Simulation summary

| formula | space group | method | interband ε$_{2}$ at 0.5 eV | interband ε$_{2}$ at 0.75 eV | interband ε$_{2}$ at 1 eV | interband ε$_{2}$ at 1.25 eV | interband ε$_{2}$ at 1.5 eV | interband ε$_{2}$ at 2 eV |
|---|---|---|---|---|---|---|---|---|
| Ba$_{2}$RhZnN | #11 | r2SCAN+rVV10 | 16 | 11 | 8.5 | 10 | 17 | 11 |